Crystal	Case	Theory	Remark	Initial-state chemical shift of the Ga 1s binding energy from its mean in the defect-free film [eV]	Initial-state Ga 1s core-level binding energy shift relative to the same atom in the defect-free structure [eV]
amorphous Ga2O3	Ga atom (bonded to 5 O; 2.38 Å from the defect) at interstitial H (charge -1; as a hydroxyl; nearest metals Ga at 2.4 Å, Ga at 2.4 Å, Ga at 2.5 Å, Ga at 3.0 Å and Ga at 3.2 Å)	DFT-r2SCAN	not checked against measurements; a learned potential made the glass; metals trap two of the electrons; without the cell's charged background, about 0.2 eV higher per unit of positive charge; with the core hole its sign may differ	0.06	0.27